crystal	symmetry	functional	B0 [GPa]
cubic FeInIrZr	#216	PBEsol	197
hexagonal AuC2Hf4S	#187	PBEsol	180
tetragonal ordered Ta0.5Nb2.5Si	#115	PET-MAD-S 1.6 (machine-learned potential)	137
InGa2AlSb4	P3m1	LDA	52
Zr2GaBi3	P-4m2	PET-OMat-S (machine-learned potential)	73
rhombohedral BaBrNSr	#160	PET-OMAD-S (machine-learned potential)	42
rhombohedral NbP2Sc	#166	MACE-MPA-0 (machine-learned potential)	117
tetragonal ordered Na1.5Li0.5Te	#115	BEEF-vdW	22